Calculations on a neutral $\mathrm{V_{N}}$ center in monoclinic Y$_3$GeN$_2$ (space group C2/m) (N-rich growth conditions) with r²SCAN yield a defect formation energy of 4.37 eV.

With r²SCAN+rVV10, we obtain for a neutral $\mathrm{V_{Ag}}$ center in orthorhombic (pentafluorophenyl)silver(I) (AgC$_6$F$_5$) (space group Cmcm) (Ag-rich growth conditions) a defect formation energy of 1.69 eV.

Calculations on a neutral Se vacancy in zinc-blende ZnSe (space group F-43m) (Se-rich) with r²SCAN yield a defect formation energy of 3.95 eV.

Calculations on a neutral Al vacancy in YAl7N8 (space group Cm) (Al-rich) with r²SCAN yield a defect formation energy of 7.39 eV.

With r²SCAN, we obtain for a neutral $\mathrm{V_{In}}$ center in tetragonal AgHg$_2$InTe$_4$ (space group I-42m) (In-rich growth conditions) a defect formation energy of 2.82 eV.

With PBEsol, we obtain for a neutral $\mathrm{v_{In}}$ center in hexagonal V$_2$InN (space group P6$_3$/mmc) (In-rich growth conditions) a defect formation energy of 1.02 eV.

Calculations on a neutral $\mathrm{v_{V}}$ center in triclinic Sc$_7$V$_9$O$_{24}$ (space group P1) (V-rich growth conditions) with r²SCAN+U yield a defect formation energy of 3.89 eV.

With r²SCAN+rVV10, we obtain for a neutral $\mathrm{V_{O}}$ center in monoclinic Pb$_2$WO$_5$ (space group C2/m) (O-rich growth conditions) a defect formation energy of 4.09 eV.

With r²SCAN, we obtain for a neutral O vacancy in Ca2Zr3O8 (space group C2/m) (O-rich) a defect formation energy of 7.00 eV.

Calculations on a neutral $\mathrm{V_{Mg}}$ center in tetragonal magnesium silver antimonide (MgAgSb) (space group I-4c2) (Mg-rich growth conditions) with r²SCAN+rVV10 yield a defect formation energy of 1.11 eV.

Calculations on a neutral $\mathrm{V_{Al}}$ center in tetragonal Ag$_2$GaAlSe$_4$ (space group I-4) (Al-rich growth conditions) with r²SCAN yield a defect formation energy of 4.74 eV.

Calculations on a neutral Te vacancy in Bi3InTe6 (space group R3m) (Te-rich) with r²SCAN+rVV10 yield a defect formation energy of 0.88 eV.